Within r2SCAN+rVV10, NH3 adsorbate on a clean amorphous InGaZnO4 substrate (coverage 0.86 per nm², intact) (remark: one small patch, and a learned potential made the glass) is found to have a d_min(N_ads-Zn_surf) of 2.04 Å, a minimum H-bond length, adsorbate N-H···O (H···acceptor distance) of 1.90 Å and a largest Δr(N–H) upon adsorption of 0.024 Å.
Within r2SCAN+rVV10, atomic N adsorbed on bare wurtzite ZnO(10-10) (coverage 0.75 per nm²) (remark: a bond of the surface opens) is found to have a d_min(N_ads-Zn_surf) of 1.94 Å and a d_min(N_ads-O_surf) of 1.33 Å.